1. orthorhombic N2TiV (space group Pmm2), ε_biax = +1% in the (010) plane: DFT-LDA near-Fermi-level density of states (DOS, window half-width ≈ 0.2 eV) 0.771 states/eV per atom, mean Fermi velocity ⟨vF⟩ 2.177 10⁵ m/s, strain-induced change in total energy 4.016 meV per atom, average in-plane stress (σxx + σyy)/2 (tensile > 0) 7.519 GPa